K2Zn(NH2)4 [No. 2]
functional: r2SCAN
C44: 6.6 GPa
C55: 7.6 GPa
C66: 10.5 GPa
C14: -1.3 GPa
C15: -1.5 GPa
C16: 5.2 GPa

lanthanum neptunium chloride (LaNpCl6) [No. 174]
functional: r2SCAN+rVV10 shifted to the HSE06 gap
zero-frequency electronic refractive index: 1.85
optical permittivity ε_opt: 3.42
589 nm refractive index: 1.88
static electronic birefringence: 0.035
Δn(589 nm): 0.037
Abbe number (ν_d): 47